Computed values

Compound & Space group & Theory & Remark & Formation energy [eV/atom] \\
\hline
YNi2Ge & No. 194 & DFT-HSE06 & doubtful: it includes the strain energy of another functional's geometry & -0.7 \\
CuScSe2 & No. 123 & MS1 & - & -0.9 \\
LiTaIrAl & No. 216 & DFT-PBEsol & - & -0.7 \\
ScBiAs2O8 & No. 30 & GAM & doubtful: it includes the strain energy of another functional's geometry & -1.5 \\
PbSi4C4Sn & No. 156 & DFT-HSE06 & - & 0.2 \\
TiNi5Sb & No. 123 & PET-OMat-S (machine-learned potential) & - & -0.3 \\
NaKO & No. 160 & DFT-PBEsol & - & -1.1 \\
La2SbTe & P4/mmm & DFT-HSE06 & doubtful: it includes the strain energy of another functional's geometry & -1.7 \\
SrPbF6 & R-3 & DFT-HSE06 & - & -2.8 \\
Ba2OPo & P4/nmm & DFT-r2SCAN & - & -2.4 \\
ScLaInSn & No. 216 & BEEF-vdW & - & -0.5 \\
Sr2MgAs2 & No. 36 & r2SCAN+rVV10 & doubtful: it includes the strain energy of another functional's geometry & -1.3 \\
V10CoNi & No. 12 & DFT-PBEsol & - & -0.1 \\
TiPtAl5 & No. 123 & DFT-r2SCAN & - & -0.6 \\
PtNi2Al3 & P4/mmm & DFT-PBEsol & - & -0.8 \\
HfRhCuSi2 & I-4m2 & DFT (LDA) & doubtful: it includes the strain energy of another functional's geometry & -0.7 \\
Be4Zn4S5Se3 & No. 160 & optPBE-vdW & doubtful: it includes the strain energy of another functional's geometry & -0.9 \\
Na4GaI5 & No. 87 & MACE-MPA-0 (machine-learned potential) & - & -1.2 \\
Ti2InN MAX phase & - & optB86b-vdW & - & -1.2 \\
ZrAlC2 & No. 123 & DFT-PBEsol & - & 0.0 \\
LiTlC & No. 216 & PBEsol+D3(BJ) & - & 0.7 \\
K2FeGeTe4 & No. 121 & r2SCAN+rVV10 & - & -0.6 \\
Mg2Pb3S3Se2 & R-3m & optB88-vdW & - & -1.0 \\
BaAgCuSi & R3m & r2SCAN+SOC & - & -0.2 \\